DFT results

## cubic Co₃RuSi₈ (Pm-3m, cubic)
PBEsol results
density of states within about 0.4 eV of the Fermi level: 0.414 states/eV per atom

## Hf2Ta3CN4 (Cm)
PBEsol results
density of states within about 0.4 eV of the Fermi level: 0.329 states/eV per atom

## monoclinic ordered HfSe₁.₂₅Te₀.₇₅ (Cm, monoclinic)
PBE+D3(BJ) results
density of states within about 0.4 eV of the Fermi level: 0.201 states/eV per atom

## orthorhombic ordered Ba₀.₅Ca₀.₅Al₂ (Pmmm, orthorhombic)
r2SCAN results
density of states within about 0.4 eV of the Fermi level: 0.562 states/eV per atom

## Hf2NbCN2 (P3m1)
optB88-vdW results
density of states within about 0.4 eV of the Fermi level: 0.292 states/eV per atom

## tetragonal Si₂CGe (P-4m2, tetragonal)
PBEsol results
density of states within about 0.4 eV of the Fermi level: 0.205 states/eV per atom

## monoclinic Pt₂Pd₂GeSi₃ (Pm, monoclinic), at a (001) biaxial strain of -1.6%, indices referred to the ordered structure's axes
r2SCAN results
density of states within about 0.4 eV of the Fermi level: 0.276 states/eV per atom

## rock salt hafnium nitride, zirconium dopant on a hafnium site, Zr doping level: 12.5%
r2SCAN results
density of states within about 0.4 eV of the Fermi level: 0.275 states/eV per atom

## Sn4Bi2Se7 (C2/m), Sb substituting for Sn (site 2 of 2), 12.5% Sb
LDA results
density of states within about 0.4 eV of the Fermi level: 0.186 states/eV per atom

## D019 WIr3 (P63/mmc), Mo substituting for W, 1 in 6
PBEsol results
density of states within about 0.4 eV of the Fermi level: 0.564 states/eV per atom

## monoclinic Sc₃B₅P₈ (Pm, monoclinic)
PBEsol results
density of states within about 0.4 eV of the Fermi level: 0.271 states/eV per atom

## rhombohedral Si₇C₃Ge₄ (R3m, rhombohedral), phosphorus dopant on a germanium site (next to 4 Si), P doping level: 8.33%
GFN1-xTB (tight binding) results
density of states within about 0.4 eV of the Fermi level: 0.132 states/eV per atom